DFT results

the junction between PbTi0.75Ge0.25O3 and BiAl0.25Sc0.75O3, coherently strained to (001)-oriented SrTiO3 was studied in a dielectric-dependent hybrid with spin–orbit coupling (remark: this method failed a lab check: barrier for electrons), where its electron barrier from the first layer into the second equals 0.906 eV.
Within HSE06 with spin–orbit coupling, the junction between Al0.875Ga0.125N and In0.0625Al0.9375N, coherently strained to (0001)-oriented AlN is found to have an electron barrier from the first layer into the second of -0.218 eV, a computed first layer's gap of 5.327 eV and a computed second layer's gap of 4.974 eV.
Si0.5Ge0.5/Si0.90625Sn0.09375 on Si0.5Ge0.5(001) was studied in HSE06 with spin–orbit coupling, where its electron barrier from the first layer into the second equals -0.250 eV, its hole barrier from the first layer into the second equals 0.121 eV, its computed first layer's gap equals 0.968 eV and its computed second layer's gap equals 0.839 eV.
the junction between InP and In0.75Al0.25P0.9375Sb0.0625, coherently strained to (001)-oriented InP was studied in HSE06 with spin–orbit coupling, where its electron barrier from the first layer into the second equals 0.251 eV, its hole barrier from the first layer into the second equals -0.100 eV, its computed first layer's gap equals 1.384 eV and its computed second layer's gap equals 1.535 eV.
the junction between In0.125Al0.375Ga0.5As0.625P0.375 and AlAs, coherently strained to (001)-oriented GaAs was studied in HSE06 with spin–orbit coupling, where its electron barrier from the first layer into the second equals -0.220 eV, its hole barrier from the first layer into the second equals 0.232 eV, its computed first layer's gap equals 1.960 eV and its computed second layer's gap equals 1.971 eV.
Within a dielectric-dependent hybrid with spin–orbit coupling, the junction between β-Ga2O3 and β-Al0.75Ga1.25O3, coherently strained to (001)-oriented β-Al0.5Ga1.5O3 is found to have an electron barrier from the first layer into the second of 0.666 eV, a computed first layer's gap of 5.150 eV and a computed second layer's gap of 5.868 eV.
the junction between AlAs0.0625Sb0.9375 and GaAs0.1875Sb0.8125, coherently strained to (001)-oriented GaSb was studied in HSE06 with spin–orbit coupling, where its electron barrier from the first layer into the second equals -0.679 eV, its hole barrier from the first layer into the second equals -0.451 eV, its computed first layer's gap equals 1.502 eV and its computed second layer's gap equals 0.371 eV.
the junction between AgTaO3 and YScO3, coherently strained to (001)-oriented La0.5Bi0.5ScO3 was studied in a dielectric-dependent hybrid with spin–orbit coupling (remark: this method failed a lab check: barrier for electrons), where its electron barrier from the first layer into the second equals 2.538 eV.
Within HSE06 with spin–orbit coupling, the junction between Si0.25Ge0.75 and Si0.5Ge0.5, coherently strained to (001)-oriented Si0.625Ge0.375 is found to have an electron barrier from the first layer into the second of -0.091 eV, a hole barrier from the first layer into the second of 0.266 eV, a computed first layer's gap of 0.790 eV and a computed second layer's gap of 0.965 eV.
the junction between β-AlGaO3 and β-Al1.5Ga0.5O3, coherently strained to (010)-oriented β-AlGaO3 was studied in a dielectric-dependent hybrid with spin–orbit coupling, where its electron barrier from the first layer into the second equals 0.406 eV, its computed first layer's gap equals 6.405 eV and its computed second layer's gap equals 6.927 eV.
Within HSE06 with spin–orbit coupling, the junction between In0.75Ga0.25P and Al0.4375Ga0.5625As0.8125P0.1875, coherently strained to (001)-oriented GaAs is found to have an electron barrier from the first layer into the second of 0.398 eV, a hole barrier from the first layer into the second of -0.103 eV, a computed first layer's gap of 1.615 eV and a computed second layer's gap of 1.910 eV.
Within HSE06 with spin–orbit coupling, the junction between AlP and GaAs0.5P0.5, coherently strained to (001)-oriented GaP is found to have an electron barrier from the first layer into the second of 0.605 eV, a hole barrier from the first layer into the second of -0.994 eV, a computed first layer's gap of 2.204 eV and a computed second layer's gap of 1.816 eV.
In0.4375Al0.5625As/In0.9375Al0.0625P on InP(001) was studied in HSE06 with spin–orbit coupling, where its electron barrier from the first layer into the second equals -0.228 eV, its hole barrier from the first layer into the second equals 0.183 eV, its computed first layer's gap equals 1.528 eV and its computed second layer's gap equals 1.483 eV.
Within a dielectric-dependent hybrid with spin–orbit coupling, the junction between LaAl0.25Sc0.75O3 and Ba0.5Sr0.5TiO3, coherently strained to (001)-oriented Ba0.5Sr0.5TiO3 (remark: this method failed a lab check: barrier for electrons) is found to have an electron barrier from the first layer into the second of -2.718 eV.
the junction between InAs0.25P0.75 and In0.875Ga0.125P, coherently strained to (001)-oriented InP was studied in HSE06 with spin–orbit coupling, where its electron barrier from the first layer into the second equals 0.126 eV, its hole barrier from the first layer into the second equals 0.125 eV, its computed first layer's gap equals 1.094 eV and its computed second layer's gap equals 1.345 eV.
the junction between Cd0.875Mg0.125S0.375Se0.625 and Hg0.0625Mg0.9375S0.0625Se0.9375, coherently strained to (001)-oriented InP was studied in HSE06 with spin–orbit coupling, where its electron barrier from the first layer into the second equals 0.924 eV, its hole barrier from the first layer into the second equals 0.423 eV, its computed first layer's gap equals 1.779 eV and its computed second layer's gap equals 3.125 eV.